DFT results

Compound  Theory  Length of the breaking Al-F bond in the transition state [angstrom]  Imaginary frequency of the transition state (magnitude, rigid slab) [cm-1]  net Bader charge on the adsorbate in the activated complex [e]  ΔE_ZPE‡ for the forward reaction [eV]
Al(CH3)2F* dissociation to Al(CH3)2* + F* on the RuAl(110) surface exposing both Al and Ru  rev-vdW-DF2  2.27  98  -0.06  -0.03